DFT results

According to rev-vdW-DF2, the band of the Si-H stretch of SiH bonded to three Si (one mode per cell) at the reacting site before the step SiH2Cl2(g) → SiHCl2* + H* (at two bonded surface atoms (bare Ge and bare Ge)) on Si(110) with adsorbed H covering the rest of the surface (1.3 nm² supercell) has a harmonic wavenumber of 2065 cm-1. According to DFT (PBEsol), the band of the Mo-N stretch of N bonded to C and Mo (mixed with the rock of CH3 bonded to C; C-N stretch of N bonded to C and Mo; one mode per cell) at the reacting site after the step O-H* + Mo(NtBu)2(NMe2)2 → O-Mo(NtBu)2(NMe2)* + HNMe2 on (101) surface of α-cristobalite SiO2 with 4.9 Q³ silanols/nm² (1.6 nm² supercell) (remark: such values missed their lab check in r2SCAN+rVV10; the product may have lower forms) has a harmonic wavenumber of 1095 cm-1.